transition-state theory on rev-vdW-DF2//r²SCAN+rVV10 gives the reaction Hf(MeCp)2Me(OMe) → C14H19HfO* + H* (by C-H scission; Hf(MeCp)2Me(OMe) = methoxo(methyl)bis(methylcyclopentadienyl)hafnium) at a full inhibitor layer of trimethoxy(propyl)silane (bound by Si(nPr)(OMe)3 → SiC5H13O2* + CH2O* + ½ H2; 2.0 per nm²) on pristine W(110) (surface cell area 1.48 nm², p = 10 Pa) (remark: not checked against measurements; a product has no bond to the surface, and might desorb; assumes that the H is carried off; the reference layer relaxed to a lower form; with estimated vibrations) a log10 of the net rate per site in s⁻¹, ignoring competing reactions (150 °C) of -14.5, a log10 of the net rate per site in s⁻¹, ignoring competing reactions (250 °C) of -12.5 and a log10 of the net rate per site in s⁻¹, ignoring competing reactions (350 °C) of -11.2.

transition-state theory on optB88-vdW//r²SCAN+rVV10 gives the reaction [C4H10N]* + HfCl4 → Cl* + [C4H10N]HfCl3 at a full inhibitor layer of butylamine (bound by BuNH2 + OH* → C4H10N* + H2O; 4.2 per nm²) on OH-terminated amorphous HfO2 (6.7 OH nm⁻²) (surface cell area 1.19 nm², p = 10 Pa) (remark: not checked against measurements; one patch of a glass that a learned potential made; with estimated vibrations) a log10 of the net rate per site in s⁻¹, ignoring competing reactions (150 °C) of -2.2, a log10 of the net rate per site in s⁻¹, ignoring competing reactions (250 °C) of -2.1 and a log10 of the net rate per site in s⁻¹, ignoring competing reactions (350 °C) of -2.0.